Ti substituting for Al at the Σ5 (310)[001] symmetric tilt grain boundary in RuAl with the CsCl structure, one Al atom replaced by solute per 0.84 nm² of GB, 3.2 Å from the boundary plane by DFT-r2SCAN (remark: not checked against measurements) => segregation energy from substitutional solution in the RuAl bulk (negative when the solute is bound) 0.12 eV
tetragonal niobium trialuminide (Al<sub>3</sub>Nb) (I4/mmm, tetragonal), Cu on the Al site, Al 2b site, D0_22 structure by PBEsol + defect scattering theory (remark: not checked against measurements; only the initial slope, as a whole at.% may add far less; may not be converged with the cell's size) => isotropic average of the dilute-limit defect resistivity per at.% 78.0 μΩ cm per at.%
clean β-Si<sub>3</sub>N<sub>4</sub>(0001) surface, surface Si atom (bonded to 3 N, and to P of the adsorbate; 0.1 Å below the adsorbate-free surface's top heavy atom) beside reacted PH3 (split into PH2 (on Si) and H (on N)), surface coverage 0.67 nm⁻² by r2SCAN ΔSCF on r2SCAN+rVV10 geometries (remark: its lab check passed, but had no case like this; the surface is metastable, as it has a lower form; other products may be lower) => BE(Si 2p3/2) relative to E<sub>vac</sub> of the surface prior to adsorption (single-line experimental calibration) 106.02 eV, Si 2p3/2 chemical shift referenced to the substrate's own Si 2p3/2 line -0.79 eV, Si 2p3/2 BE shift from the substrate line (initial-state part only) -0.64 eV, core-hole screening contribution to the Si 2p3/2 BE shift relative to the substrate signal -0.15 eV
gas-phase dissociative ionization e⁻ + EtCOOH → CH3CHC(O)OH + H⁺ + 2 e⁻, parent molecule: propionic acid by CCSD(T)//ωB97X-D3(BJ) => 0 K thermochemical threshold energy 17.58 eV
amorphous HfO<sub>2</sub> surface with an OH density of 6.7 nm⁻², reaction O-H* + Ru(chd)(CO)3 → O-Ru(CO)3(chd·H)* (Ru(chd)(CO)3 = tricarbonyl(1,3-cyclohexadiene)ruthenium), cell footprint 1.19 nm², gas pressure set to 10 Pa by transition-state theory on HSE06-D3(BJ)//r2SCAN+rVV10 (remark: r2SCAN+rVV10 missed its lab check on sticking probabilities; a lower path may exist; one patch of a glass that a learned potential made; with estimated vibrations) => log10 of the rate constant from the adsorbed state in s⁻¹ at 250 °C -10.4
reaction MoH(CO)(g) + e⁻ → MoH⁻(g) + CO(g) by PBE0-D3(BJ)//ωB97X-D3(BJ) (remark: not checked against measurements; a ground state's spin is unsure) => 0 K thermochemical threshold energy 0.63 eV
gas-phase silylation WH2Cp2 + Si2H6 → WH(SiH3)Cp2 + SiH4 by ωB97M-V//ωB97X-D3(BJ) (remark: not checked against measurements) => ΔH<sub>rxn</sub> at 298 K -38.5 kJ mol⁻¹, Δ<sub>r</sub>G(100 °C, 1 bar) -31.3 kJ mol⁻¹, Δ<sub>r</sub>G(200 °C, 1 bar) -29.0 kJ mol⁻¹, Δ<sub>r</sub>G(300 °C, 1 bar) -26.5 kJ mol⁻¹, Δ<sub>r</sub>G(400 °C, 1 bar) -24.0 kJ mol⁻¹
bare Cu(111) surface, reaction Hf(NMe2)4 → Hf(NMe2)3* + NMe2* (Hf(NMe2)4 = tetrakis(dimethylamido)hafnium) at a full inhibitor layer of iodoethane (bound by EtI → C2H5* + I*; 2.7 per nm²), 1.48 nm² supercell by optB88-vdW//r2SCAN+rVV10 (remark: not checked against measurements; the inhibitors move aside, over an unknown barrier) => final-state energy with products adsorbed, relative to reactants at infinite separation -0.06 eV
one In atom on free-standing graphene with a six-atom hole (one ring) by r2SCAN+rVV10 (remark: not checked against measurements; the atom falls into the opening, which then holds it; leaving the opening costs more) => penetration barrier through the sheet from the landing site 0.00 eV
the reaction Ru(cod)(CO)3* + O* → Ru(CO)3* + cyclo[CH(O)CH2CH2CHCHCH2CH2CH]* on Ru(0001), cod: 1,5-cyclooctadiene by r2SCAN+rVV10//rev-vdW-DF2 (remark: the same calculation in rev-vdW-DF2 missed its lab check; a ligand is bound by another atom than usual; the barrier may be too low, as DFT didn't follow the whole path; a much lower path may exist; only an estimate, as no saddle converged) => activation energy relative to the separately adsorbed reactants 3.95 eV
the gas-phase reaction Al(iPr-amd)I2 → AlHI2 + CH3CH(CH3)NC(CH3)NC(CH3)CH3, iPr-amd: N,N'-diisopropylacetamidinate by transition-state theory on ωB97M-V//PBE0-D3(BJ) with Lindemann falloff (remark: this method missed its lab check on main-group rates; the saddle lies below the separated products; a bond opens before this saddle, over an unknown barrier) => upper bound on the rate constant as log10(k/s⁻¹), 300 °C, 100 Pa N<sub>2</sub> -8.0
free-standing (100) slab of polar orthorhombic (Pca21) Hf<sub>0.5</sub>Zr<sub>0.5</sub>O<sub>2</sub> with 8 cation layers, P ∥ c, alternating Hf/Zr planes, 2 H<sub>2</sub>O(ads)/26 Å² on each face by r2SCAN+rVV10 (remark: not checked against measurements; sensitive to the arrangement of H; the k-mesh can miss a band edge) => χ (bulk CBM, P⁺ surface) 1.55 eV, χ (bulk CBM, P⁻ surface) 1.98 eV